Computed values

With r²SCAN+rVV10, we obtain for the etch step F2(g) → F (on a further I) + F (on a further I), with none of the surface's bonds parted, and I-I formed (the first reaction of F2 near the Ge-Ge dimer bond of (*Ge)2(*GeI)GeI) on I-Ge(100) surface (2×1, 1 I on each dimer atom) (1.28 nm² cell) (remark: this method missed its lab check on barriers; another bond may react more easily; no saddle was found) an activation barrier (from the start of the path) of 0.00 eV. Calculations on the reaction O-H* + GeF4 → O-GeF3* + HF (first ligand exchange) on α-cristobalite SiO2(101) with 4.9 single silanols per nm² (1.63 nm² cell) with rev-vdW-DF2//r²SCAN+rVV10 (remark: r2SCAN+rVV10 missed its lab check on barriers; the saddle covers only part of the step) yield an activation barrier (from the adsorbed state) of 0.44 eV, a transition-state energy (relative to the separated reactants) of -0.03 eV and an overall barrier (largest rise from any state to a later one, desorption included) of 0.52 eV. Calculations on the reaction Si-H* + SiH2(NHtBu)2 → Si-SiH2(NHtBu)* + tBuNH2 (ligand exchange on a hydrogen-ended surface) on Si(100)-2×1 slab with the dangling bond of every dimer atom saturated by one H (1.18 nm² cell) with r²SCAN+rVV10 (remark: not checked against measurements; a lower path may exist; crowded by its periodic images; the saddle may be that of another motion) yield an activation barrier (from the adsorbed state) of 1.27 eV, a transition-state energy (relative to the separated reactants) of 0.70 eV, a reverse barrier (from an intermediate) of 0.83 eV and an overall barrier (largest rise from any state to a later one, desorption included) of 1.27 eV. Calculations on the etch step (*C)3Si• + COF2(g) → (*C)3SiF + COF(g) (the dangling bond taking F from COF2) on 4H-SiC(0001):H (1 H per top Si) (0.98 nm² cell) with r²SCAN+rVV10 (remark: this method missed its lab check on barriers; on the hexagonally stacked one of this polytype's two terraces; semilocal DFT tends to lower or remove radicals' barriers) yield an activation barrier (from the adsorbed state) of 0.91 eV, a transition-state energy (relative to the separated reactants) of 0.75 eV, a reverse barrier (from the adsorbed products) of 2.26 eV and an overall barrier (largest rise from any state to a later one, desorption included) of 0.91 eV. Calculations on the reaction N-H* + Mn(iPr-amd)2 → N-Mn(iPr-amd)* + HiPr-amd (first ligand exchange; iPr-amd = N,N'-diisopropylacetamidinato) on beta-Si3N4 (0001) surface, 6.0 NH2/nm² + 6.0 NH/nm² (1.50 nm² cell) with r²SCAN+rVV10 (remark: this method missed its lab check on barriers; a higher saddle may lie on the way) yield an activation barrier (from the adsorbed state) of 0.44 eV, a transition-state energy (relative to the separated reactants) of -0.59 eV, a reverse barrier (from the adsorbed products) of 0.15 eV and an overall barrier (largest rise from any state to a later one, desorption included) of 1.26 eV.